With r²SCAN+rVV10, we obtain for WMoSe₂S₂ [P3m1, trigonal] an average self-force constant of W of 405 N/m, an average self-force constant of Mo of 384 N/m, an average self-force constant of Se of 208 N/m and an average self-force constant of S of 206 N/m. With r²SCAN+U, we obtain for galaxite (MnAl₂O₄) (temp. 600 K) a median phonon mean free path for heat conduction of 20 nm, a median vg (heat carriers) of 4.1 km/s and a median lifetime of heat-carrying phonons of 4.5 ps.